Simulation summary

crystal, space group, system, method, remark, result
Si, "Fd-3m, No. 227", "ordered alloy with Sn substituting for 1 of 16 Si atoms, F-43m Si₁₅Sn cell, zero net charge, (111)[11-2] shear deformation with all other strains free to relax", DFT-r2SCAN, -, normal strain ε_n across the shear plane at γ = 40.2% -1.6 %; normal strain ε_n across the shear plane at γ = 42% -1.6 %
"thermal ALD of Mo on Mo(110) from Mo(CO)6, then CH3CH2I, then H2", -, "doses: 10 Pa for 2 s then 100 Pa for 10 s then 100 Pa for 10 s, with 5 s purges", a mean-field microkinetic model on optB88-vdW//rev-vdW-DF2 (worse than guessing on published processes), "this model missed its lab check; the model has no sink for the precursor's carbon, so any that stays limits growth; saturation is unsure, as dense layers rebuild the surface; no growth of Mo, with solid C favoured; that may be false, as this functional puts deposition too far uphill", net growth per cycle of molybdenum at a deposition temperature of 100 °C 0.088 atoms/nm²
interstitial H2O (molecular or as 2 OH) in low-density amorphous InGaZnO₄ (ρ = 5.24 g/cm³), -, "at a site beside a void where it rests at charge 0 as two hydroxyls, with O bonded to Zn at 2.04 Å, In at 2.15 Å, In at 2.61 Å, and O bonded to Zn at 1.90 Å, Zn at 2.00 Å, Fermi level at the conduction band minimum, against water vapour", DFT-HSE06, "a learned potential made the glass; not checked against measurements, and a related check on crystals missed; without dispersion; one site in one model", E^f (q = 0) -1.24 eV
gaseous AlBr2, -, name: aluminium dibromide, B2GP-PLYP-D3(BJ)//ωB97X-D3(BJ), not checked against measurements, VIE 8.47 eV; vertical electron affinity (VEA) 1.85 eV; adiabatic electron affinity 2.40 eV; anion vertical electron detachment energy (VEDE) 2.91 eV